Si2ON2 in Cmc21, interstitial Co / DD-RSH-CAM (remark: a lower state may be missing; this method missed its lab check on levels) / luminescence band width at 300 K for capture of an electron by the defect with charge +2: 0.66 eV
amorphous TiO2 with 4.1 OH per nm², MoCl5 adsorbed on a full inhibitor layer of acetic acid (bound by AcOH + OH* → C2H3O2* + H2O; 4.1 per nm²), 1.46 nm² cell / transition-state theory on optB88-vdW//r²SCAN+rVV10 (remark: not checked against measurements; one patch of a glass that a learned potential made; with estimated vibrations) / Arrhenius parameter E$_a$ of molecular desorption at 400 °C: 1.02 eV / common logarithm of k$_{des}$ in s⁻¹ for the molecularly adsorbed species leaving intact at 250 °C: 8.5 / common logarithm of k$_{des}$ in s⁻¹ for the molecularly adsorbed species leaving intact at 400 °C: 10.7 / common logarithm of k$_{des}$ in s⁻¹ for the molecularly adsorbed species leaving intact at 550 °C: 12.1
tetragonal HfO$_2$, tantalum at the hafnium position / DD-RSH-CAM (remark: this charge state isn't settled) / d$_{NN}$(Ta–O) at q = -3: 2.09 Å / Δr(Ta) from the lattice site, q = -3: 0.50 Å
self-trapped holes (peroxide, charge state +2) in amorphous In-Ga-O (In:Ga = 1:2), within a few Å of a VBM O site, initial bonds: O–Ga 1.84 Å, O–Ga 1.87 Å, O–Ga 1.89 Å / HSE06 (relaxed in HSE06) (remark: a learned potential made the glass; not checked against measurements, and a related check on crystals missed; one site in one model) / effective two-electron correlation energy (U_eff): -0.95 eV
a-In–Ga–Zn–O with cation ratio In:Ga:Zn = 1:1:4, O atom (bonded to 1 In and 3 Zn; 3.54 Å from the defect) at interstitial H (charge -1; as a hydroxyl; nearest metals Zn at 2.4 Å, Zn at 2.6 Å, Zn at 2.6 Å, Ga at 2.7 Å and In at 2.7 Å) / HSE06 on r²SCAN geometries (remark: such values missed their lab check; a learned potential made the glass; the structure isn't a minimum in HSE06; it may ionize in a larger cell; metals trap two of the electrons, and in HSE06 such forms are almost never as stable as charge +1) / ¹⁷O NMR quadrupolar coupling parameter C_Q: -2.98 MHz
the aqueous reaction HF + Si(OH)(OSiH3)2(NHSiH3) → SiH3(OH) + SiF(OH)(OSiH3)(NHSiH3), undissociated molecules at 1 mol/L in pure water, no explicit solvent / LC-ωPBE-D3(BJ)/SMD//B3LYP-D4 (remark: checked against only a few measurements; the continuum hydrates HF too weakly) / Gibbs free energy change for the reaction at 25 °C: -24.4 kJ/mol
gas-phase reaction B(OEt)3 + H2S → B(OEt)2(SH) + EtOH / transition-state theory on ωB97M-V//PBE0-D3(BJ) (remark: not checked against measurements; the barrier from the reactants' complex may be much higher) / log10 of the effective first-order rate constant in s⁻¹ for 100 Pa of coreactant at 200 °C: -10.6 / log10 of the effective first-order rate constant in s⁻¹ for 100 Pa of coreactant at 300 °C: -8.3 / log10 of the effective first-order rate constant in s⁻¹ for 100 Pa of coreactant at 400 °C: -6.7
reaction of adsorbed SiCl with adsorbed H to form adsorbed HCl and adsorbed Si on rhodium (111) / RPBE//rev-vdW-DF2 (remark: only an estimate, as no saddle converged; the top lies below the separated reactants or products) / activation energy relative to the separately adsorbed reactants: 1.68 eV